amorphous Fe63B22Zr15
functional: r2SCAN
remark: a learned potential made the glass
ρ: 7.096 g/cm^3
mean coordination: 11.9
bond length averaged over all bonds: 2.556 Å
energy of formation from the elements: -0.0534 eV/atom

amorphous B0.5Si0.5O1.62N0.09
functional: r2SCAN+rVV10
remark: a learned potential made the glass
ρ: 1.996 g/cm^3
Young modulus: 40.6 GPa
average coordination number of the cations: 3.48
bond length averaged over all bonds: 1.518 Å
energy of formation from the elements: -2.65 eV/atom

amorphous B20Co10Fe70
functional: r2SCAN
remark: a learned potential made the glass
ρ: 7.465 g/cm^3
mean coordination: 12.3
bond length averaged over all bonds: 2.470 Å
energy of formation from the elements: 0.0172 eV/atom

amorphous La50Zr50 oxynitride with 50% N
functional: r2SCAN+rVV10
remark: a learned potential made the glass
ρ: 5.772 g/cm^3
Young modulus: 91.0 GPa
average coordination number of the cations: 5.70
bond length averaged over all bonds: 2.326 Å
energy of formation from the elements: -2.61 eV/atom

amorphous B52Si48 oxide
functional: r2SCAN+rVV10
remark: a learned potential made the glass
ρ: 2.117 g/cm^3
Young modulus: 42.9 GPa
average coordination number of the cations: 3.47
bond length averaged over all bonds: 1.506 Å
energy of formation from the elements: -2.75 eV/atom

amorphous SiO2-B2O3-CaO-La2O3 (molar ratio 64.2:18.5:12.3:4.9)
functional: r2SCAN+rVV10
remark: a learned potential made the glass
ρ: 2.671 g/cm^3
Young modulus: 54.3 GPa
average coordination number of the cations: 4.14
bond length averaged over all bonds: 1.799 Å
energy of formation from the elements: -2.96 eV/atom

amorphous SiO2-CaO-Al2O3 (molar ratio 72.9:22.9:4.2)
functional: r2SCAN+rVV10
remark: a learned potential made the glass
ρ: 2.529 g/cm^3
Young modulus: 68.4 GPa
average coordination number of the cations: 4.48
bond length averaged over all bonds: 1.870 Å
energy of formation from the elements: -3.08 eV/atom

amorphous Si0.53Al0.34Y0.13O0.88N0.59
functional: r2SCAN+rVV10
remark: a learned potential made the glass
ρ: 3.286 g/cm^3
Young modulus: 153 GPa
average coordination number of the cations: 4.45
bond length averaged over all bonds: 1.869 Å
energy of formation from the elements: -2.37 eV/atom

amorphous Fe30Ni30Co28Zr12
functional: r2SCAN
remark: a learned potential made the glass
ρ: 8.191 g/cm^3
mean coordination: 12.5
bond length averaged over all bonds: 2.609 Å
energy of formation from the elements: -0.0414 eV/atom

amorphous Ge50S31Te19
functional: r2SCAN+rVV10
remark: a learned potential made the glass
ρ: 4.496 g/cm^3
Young modulus: 32.0 GPa
mean coordination: 2.99
bond length averaged over all bonds: 2.503 Å
energy of formation from the elements: -0.0724 eV/atom

amorphous Sb60S23Te17
functional: r2SCAN+rVV10
remark: a learned potential made the glass
ρ: 5.414 g/cm^3
Young modulus: 24.4 GPa
mean coordination: 2.72
bond length averaged over all bonds: 2.767 Å
energy of formation from the elements: -0.0173 eV/atom

amorphous Fe78Co12P10
functional: r2SCAN
remark: a learned potential made the glass
ρ: 7.494 g/cm^3
mean coordination: 12.6
bond length averaged over all bonds: 2.569 Å
energy of formation from the elements: -0.00810 eV/atom